Formula, Space group, Theory, Unit-cell edge length a [angstrom], Length of lattice vector c [angstrom], Volumetric mass density [g/cm³], Mean nearest-neighbour distance [angstrom]
trigonal LiBSe2, P3m1, DFT-LDA, 3.505, 6.462, 4.242, 2.080